Computed values

Within r2SCAN with HSE06 band edges, a SrW electrode on a-Al2O3 (remark: a learned potential made the glass; doubtful) is found to have a hole barrier of 5.118 eV.
the a-Ge0.8Al0.2O1.9/GaN heterojunction was studied in r2SCAN with hybrid band edges (remark: a learned potential made the glass), where its hole barrier equals 2.085 eV.
largely disordered BaPt on amorphous HfSiO4 with 4.5 O/nm² between them was studied in r2SCAN with HSE06 band edges (remark: a learned potential made the glass; doubtful), where its hole barrier equals 5.003 eV.
amorphous Zn0.7Hf0.3O1.3 on 4H-SiC was studied in r2SCAN with hybrid band edges (remark: a learned potential made the glass), where its hole barrier equals 1.787 eV.
Within r2SCAN with HSE06 band edges, a Hf3Pt electrode on a-HfO2 (remark: a learned potential made the glass; doubtful) is found to have a hole barrier of 4.471 eV.
crystalline Nb3Al on amorphous HfO2 with 2 O/nm² between them was studied in r2SCAN with HSE06 band edges (remark: a learned potential made the glass; doubtful), where its hole barrier equals 4.081 eV.
Within r2SCAN with HSE06 band edges, a Ca3Ni electrode on a-ZrO2 (remark: a learned potential made the glass; doubtful) is found to have a hole barrier of 4.383 eV.
Within r2SCAN with HSE06 band edges, largely disordered Ni3Hf on amorphous ZrO2 with 4.5 O/nm² between them (remark: a learned potential made the glass; doubtful) is found to have a hole barrier of 3.829 eV.
Within r2SCAN with HSE06 band edges, a crystalline Ta3W electrode on a-Al2O3, with 7 interfacial O atoms per nm² (remark: a learned potential made the glass; doubtful) is found to have a hole barrier of 4.074 eV.
a Pb3Ta electrode on a-SiO2 was studied in r2SCAN with HSE06 band edges (remark: a learned potential made the glass; doubtful), where its hole barrier equals 5.235 eV.
a Be3Ni electrode on a-HfSiO4 was studied in r2SCAN with HSE06 band edges (remark: a learned potential made the glass; doubtful), where its hole barrier equals 4.74 eV.
Within r2SCAN with hybrid band edges, the a-Sr0.9Al0.1O1.05/GaN heterojunction (remark: a learned potential made the glass) is found to have a hole barrier of 0.041 eV.